DFT results

Crystal, Symmetry, Theory, Heat of formation [eV per atom]
Cu8Zn7Mo12O48, "P1, #1", r2SCAN, -1.76